{"compound": "O vacancy with added 2 H near the interface of La-doped HfO2/SiO2 on Si(001)", "system": "0.2 Å into a-HfO₂ from interface 2 (first SiO₂-HfO₂ interface)", "method": "r2SCAN meta-GGA", "remark": "one site in one model; includes a wider rearrangement of the stack; a lower structure may be missing; not checked against measurements", "binding energy (positive if bound) relative to 2 separate atoms of interstitial H 4.2 Å into the amorphous HfO2 (Fermi level at mid-gap of Si) [eV]": 0.45, "binding energy (positive if bound) relative to 2 separate atoms of interstitial H 4.2 Å into the amorphous HfO2 (Fermi level at the CBM of Si) [eV]": 1.02}